* clean (001) face of HfO2 in the monoclinic phase, C atom (in C3H7O; bonded to 3 H and C; one of 2 alike) of reacted iPrOH (split into C3H7O (on Hf) and H (on O)), coverage 0.95 per nm²: HSE06 ΔSCF on r2SCAN+rVV10 geometries (remark: its lab check passed, but had no case like this; the surface is metastable, as it has a lower form; other products may be lower) C 1s BE (vs. E_vac of the adsorbate-free surface, one-point calibration to experiment) 290.03 eV